Sc$_4$RhAg$_3$ in P4/mmm by DFT-PBEsol → volume 18.5 Å³ per atom
Ti$_3$Ni$_4$ in I4/mmm by DFT-PBEsol → formation energy -0.36 eV per atom
Nb$_3$Ni$_4$ in I4/mmm, ε$_{biax}$ = -0.75% in the (110) plane by DFT-r2SCAN → strain component in the direction normal to (110) 0.665 %
Co3Ni in P-6m2, at 8 GPa by mTASK → DOS near E$_F$ (about ±0.2 eV) 0.639 states/eV per atom, Fermi-surface average of v$_F$ 4.427 10⁵ m/s, spin polarisation near the Fermi level -65.61 %, highest spin moment of any atom 1.880 Bohr magnetons
Ti$_2$Co in I4/mcm by PET-OMat-S (machine-learned potential) → formation energy -0.27 eV per atom
Pd$_4$AuCuSn$_2$ in Pmmm, ε$_{biax}$ = -3% in the (001) plane by DFT (LDA) → DOS near E$_F$ (about ±0.2 eV) 0.531 states/eV per atom, E$_{strained}$ − E$_{unstrained}$ 17.47 meV/atom, average in-plane stress (tensile positive) -6.753 GPa
TiMo$_2$TaSi$_4$ in Pmm2 by DFT-PBEsol → volume 14.7 Å³ per atom
Ti$_3$Co$_4$Pt in R$\bar{3}$m by DFT-HSE06 → incompressibility 223 GPa